Calculated properties

OH-terminated α-cristobalite SiO2(101) with 4.9 OH nm⁻² as single silanols, reaction O-SiF3* + H2O → O-SiF2(OH)* + HF (co-reactant's ligand exchange; following O-H* + SiF4 → O-SiF3* + HF; the grafted Si is bonded to one O of the surface), cell area 1.63 nm²
functional: rev-vdW-DF2//r2SCAN+rVV10
remark: r2SCAN+rVV10 missed its lab check on barriers; a higher saddle may lie on the way
activation barrier (from the adsorbed state): 0.74 eV
transition-state energy (relative to the separated reactants): 0.05 eV
reverse barrier (from the adsorbed products): 0.59 eV
overall barrier (largest rise from any state to a later one, desorption included): 0.81 eV

bare Si(111) 2×2 surface with Si adatoms, reaction Si3H8(g) → Si2H5* + SiH3* (dissociative adsorption; Si2H5 goes to the Si adatom and SiH3 to the Si rest atom) at an adatom and the nearest rest atom (bare Si and bare Si), cell area 1.54 nm²
functional: RPBE//r2SCAN+rVV10
remark: r2SCAN+rVV10 missed its lab check on barriers
activation barrier (from the adsorbed state): 0.37 eV
transition-state energy (relative to the separated reactants): 0.60 eV
reverse barrier: 2.01 eV
overall barrier (largest rise from any state to a later one): 0.60 eV

clean Ge(111)-2x2, adatom model, reaction GaCl3(g) → GaCl2* + Cl* (dissociative adsorption; GaCl2 goes to the Ge rest atom and Cl to the Ge adatom) at an adatom and the nearest rest atom (bare Ge and bare Ge), 1.66 nm² supercell
functional: r2SCAN+rVV10
remark: this method missed its lab check on barriers
activation barrier (from the adsorbed state): 0.39 eV
transition-state energy (relative to the separated reactants): -1.45 eV
reverse barrier: 0.03 eV